First-principles data

compound; symmetry; case; method; result
CaMgZr2N4; R3m; -; r2SCAN; theoretical Eg (direct) 1.67 eV
Be4CaKAs4; Cmmm, #65; -; r2SCAN; formation energy -0.5 eV per atom
NiAs-type titanium monoarsenide; -; -; linear response in PBEsol; dimensionless e-ph coupling constant 0.34
SrAuZn; P-6m2; wavelength: 633, thickness: 10; PBEsol, from the optical spectrum; intraband plasma energy ħω_p 5.47 eV
AuLi3S2; Ibam, #72; -; r²SCAN+D4; total magnetic moment per atom 0.0 Bohr magnetons per atom
Mg2P2Se6; R-3, #148; -; r²SCAN+rVV10; "density 4.06 g/cc; decomposition energy (negative if stable) -94 meV per atom; cohesion energy 3.42 eV per atom"
KBiTe2; R-3m; -; rev-vdW-DF2; "density 5.69 g/cc; decomposition energy (negative if stable) -58 meV per atom"
RuSb; Pnma, #62; -; phonons alone in r²SCAN, at 300 K; r2SCAN electron mean free path at 300 K 2.6 nm
YSrO2I; Cmcm, #63; -; HSE06; V/N 23 Å³ per atom
LiBeF3 (lithium trifluoroberyllate); P-42_1c, #114; -; HSE06; theoretical Eg (direct) 9.98 eV
reidite (zirconium orthosilicate); I4_1/a, #88; -; HSE06; theoretical Eg (direct) 6.08 eV
Mg4AgAu2Bi; P4/mmm; -; r2SCAN; formation energy -0.4 eV per atom